DFT results

- h-boron nitride (P6_3/mmc, No. 194), Mg-N pair (Mg_B–N_B), at the measured lattice, charge 0, spin 1/2, about C1 symmetry, nucleus: B with 3 N at 1.44 to 1.47 Å, 2.46 Å from the atom with the most spin: DD-PBE0 on HSE06 geometries isotropic ¹¹B hyperfine coupling a -1.37 MHz, axial ¹¹B hyperfine coupling b (A∥ = a + 2b) 2.24 MHz, quadrupole coupling eQVzz/h of ¹¹B 3.39 MHz, net spin on the atom (in its Voronoi cell) 0.043 electrons